compound, space group, functional, remark, result
CuMg₄O₁₀V₂, "C2, #5", r²SCANh, -, maximum local moment m_max 0.62 μ_B; net magnetization 0.00 T; energy of the lowest non-ferromagnetic order relative to the ferromagnetic state -87 meV per magnetic atom
KNi₂O₆Sr₂, "P1̄, #2", r²SCAN+U, -, maximum local moment m_max 0.93 μ_B; net magnetization 0.08 T
BaSc₂Sn₃, "C2/m, #12", r2SCAN meta-GGA, the magnetic order is undecided, maximum local moment m_max 0.29 μ_B; net magnetization 0.03 T; magnitude of the spin polarization at the Fermi level 19 %; energy of the lowest non-ferromagnetic order relative to the ferromagnetic state 0.0 meV per magnetic atom
Au₄Pd₂V₅, "I4/mmm, #139", r2SCAN meta-GGA, -, maximum local moment m_max 1.73 μ_B; net magnetization 0.06 T; magnitude of the spin polarization at the Fermi level 25 %; energy of the lowest non-ferromagnetic order relative to the ferromagnetic state -45 meV per magnetic atom